Simulation summary

Calculations on I4/mmm Pt2Si(112) on Pm-3m TlCl(100) with r²SCAN+rVV10 with HSE06 band edges (remark: this method failed a lab check: a barrier's change between two metals on one substrate) yield an Ec − EF at the interface of 1.28 eV and an EF − Ev at the interface of 0.98 eV.
With r²SCAN+rVV10 with HSE06 band edges, we obtain for a TiC(100)/ZnP₂(001) stack (remark: this method failed a lab check: a barrier's change between two metals on one substrate) an Ec − EF at the interface of 0.97 eV and an EF − Ev at the interface of 1.15 eV.